Simulation summary

Calculations on BeCdSi2As4 (I-4) with HLE16 yield a directionally averaged hole effective mass (harmonic mean) of 0.256 mₑ. With r2SCAN, we obtain for BiCl6InRb2 (R3, #146) a directionally averaged hole effective mass (harmonic mean) of 0.348 mₑ. With MS-PBEl, we obtain for Cs4OI2 (I4/mmm) (remark: doubtful) a directionally averaged hole effective mass (harmonic mean) of 1.276 mₑ. With r2SCAN, we obtain for Al2BiO8Sb (Cmmm, #65) a directionally averaged hole effective mass (harmonic mean) of 1.350 mₑ. Calculations on Cl4InNa2Tl (P2/m, #10) with LDA yield a directionally averaged hole effective mass (harmonic mean) of 0.965 mₑ. Calculations on Ba2CaNbO9SrTa (P3m1, #156) with r2SCAN (remark: doubtful) yield a directionally averaged hole effective mass (harmonic mean) of 2.013 mₑ. With rMS-RPBEl, we obtain for CaO2SSn (P4mm, #99) (remark: doubtful) a directionally averaged hole effective mass (harmonic mean) of 1.236 mₑ. Calculations on CsKNa2Se2 (P4mm, #99) with PBEsol yield a directionally averaged hole effective mass (harmonic mean) of 1.090 mₑ, a Voigt–Reuss–Hill shear modulus of 9.63 GPa, a VRH Young's modulus of 25.08 GPa, a single-crystal elastic constant C11 of 38.81 GPa and a single-crystal elastic constant C12 of 7.35 GPa. With r2SCAN-L, we obtain for Al2BGaN4 (P3m1, #156) a directionally averaged hole effective mass (harmonic mean) of 0.766 mₑ. Calculations on Al2INaS3 (Cm, #8) with r2SCAN (remark: doubtful) yield a directionally averaged hole effective mass (harmonic mean) of 0.767 mₑ. Calculations on Br2ITl3 (Immm, #71) with BEEF-vdW (remark: doubtful) yield a directionally averaged hole effective mass (harmonic mean) of 0.521 mₑ. Calculations on CdNaRbTe2 (I-4m2, #119) with TPSS yield a directionally averaged hole effective mass (harmonic mean) of 0.430 mₑ.